At the r2SCAN+rVV10 level, O₂/F-terminated TiN(111), the F filling every site of the would-be next N layer (coverage 1.08 × 10¹⁴ cm⁻², molecular state) (remark: an idealized termination; a bond of the surface opens) shows a shortest adsorbate–surface O–Ti distance of 2.03 Å and a largest-magnitude change in O-O bond length on adsorption (signed) of 0.237 Å.